compound; case; functional; remark; ΔE_vac (adsorbate-covered minus adsorbate-free surface) [eV]
dehydrated amorphous SiO₂ with strained, exposed Si sites and 1.4 free OH/nm²; reacted acetylacetone (enol) (split into C5H7O2 (on Si) and H (on O)), areal coverage of 0.69 per square nanometer; r2SCAN on r2SCAN+rVV10 geometries; "one small patch, and a learned potential made the glass; the surface is metastable, as it has a lower form; other products may be lower"; -0.96